Calculated properties

crystal; case; method; remark; result
gaseous MnCp(CO)(PF3); name: carbonyl(cyclopentadienyl)(trifluorophosphine)manganese; binary-encounter-Bethe (BEB) theory on Hartree-Fock orbitals with an ωB97M-V threshold; "not checked against measurements; a ground state's spin is unsure"; "total electron-impact ionization cross section at the peak 20.5 Å²; electron ionization (EI) cross-section peak energy 93 eV"
gaseous RuH; name: ruthenium monohydride; binary-encounter-Bethe (BEB) theory on G0W0 levels//ωB97X-D3(BJ); not checked against measurements; "total electron-impact ionization cross section at the peak 8.12 Å²; electron ionization (EI) cross-section peak energy 64 eV"
gaseous SbEt2; name: diethylantimony; binary-encounter-Bethe (BEB) theory on Hartree-Fock orbitals with an ωB97M-V threshold; this method missed its lab check; total electron-impact ionization cross section at the peak 16.1 Å²
gaseous Ga(NH2)2; name: diamidogallium; binary-encounter-Bethe (BEB) theory on Hartree-Fock orbitals with an ωB97M-V threshold; this method missed its lab check; total electron-impact ionization cross section at the peak 8.17 Å²
gaseous SiEt(OMe); name: ethyl(methoxo)silicon; binary-encounter-Bethe (BEB) theory on Hartree-Fock orbitals with an ωB97M-V threshold; this method missed its lab check; total electron-impact ionization cross section at the peak 13.3 Å²
gaseous NF; name: nitrogen monofluoride; binary-encounter-Bethe (BEB) theory on G0W0 levels//ωB97X-D3(BJ); this method missed its lab check; total electron-impact ionization cross section at the peak 2.82 Å²
gaseous GeCl3(OtBu); name: (tert-butoxy)trichlorogermane; binary-encounter-Bethe (BEB) theory on Hartree-Fock orbitals with an ωB97M-V threshold; this method missed its lab check; total electron-impact ionization cross section at the peak 22.6 Å²
gaseous SiH3Ph; name: phenylsilane; binary-encounter-Bethe (BEB) theory on G0W0 levels//ωB97X-D3(BJ); this method missed its lab check; total electron-impact ionization cross section at the peak 18.4 Å²
gaseous BF(OH2); name: aquafluoroboron; binary-encounter-Bethe (BEB) theory on G0W0 levels//ωB97X-D3(BJ); this method missed its lab check; total electron-impact ionization cross section at the peak 5.50 Å²
gaseous AlH2(NEt2); name: (diethylamido)dihydridoaluminium; binary-encounter-Bethe (BEB) theory on Hartree-Fock orbitals with an ωB97M-V threshold; this method missed its lab check; total electron-impact ionization cross section at the peak 16.6 Å²
gaseous OH; name: hydroxyl radical; binary-encounter-Bethe (BEB) theory on G0W0 levels//ωB97X-D3(BJ); this method missed its lab check; total electron-impact ionization cross section at the peak 1.99 Å²
gaseous GeEt3; name: triethylgermanium; binary-encounter-Bethe (BEB) theory on Hartree-Fock orbitals with an ωB97M-V threshold; this method missed its lab check; total electron-impact ionization cross section at the peak 20.5 Å²